AlSb [F-43m] by Boltzmann equation in r2SCAN => share of the lattice thermal conductivity that is tunnelling between modes at 300 K by the Boltzmann equation in r2SCAN 0.41 %, ratio of the best direction's lattice thermal conductivity to the worst's at 300 K by the Boltzmann equation in r2SCAN 1.00, lattice thermal conductivity in its worst direction at 300 K by the Boltzmann equation in r2SCAN 61.38 W/(m K), mean width of the phonons, as a share of their frequency, at 300 K by the Boltzmann equation in r2SCAN 0.17 %, mean lattice thermal conductivity in r2SCAN at 300 K 61.4 W/(m K) [experiment: thermal conductivity = 0.57 W/(cm K), or 57 W/(m K) (300 K, lattice part)]
CuHg2BS4 [I-4, No. 82] by TASK => calculated band gap 0.7 eV
scheelite strontium tungsten oxide [I41/a, No. 88], carriers: electrons by PBEsol, with HSE06's band energies => weighted electron mobility, the mobility times the density-of-states mass to the power 3/2 17 cm²/(V s), momentum relaxation time of electrons 5 fs, size of the Seebeck coefficient with 10¹⁸ electrons per cm³, by that model 610 μV/K, electrons' density-of-states mass on HSE06's bands 3.74 mₑ
Sc5Hf3N8 [R-3m] by r2SCAN => bulk modulus 237 GPa